Simulation summary

Crystal	Case	Method	Remark	Reaction energy of the conversion [eV]
clean monoclinic HfO2(-111) surface	reaction Hf* + TiCl4(g) → [1 Ti in Hf's place]* + HfCl4(g) at a top Hf atom (originally bonded to 6 O), 1.31 nm² cell	r²SCAN+rVV10	not checked against measurements	0.73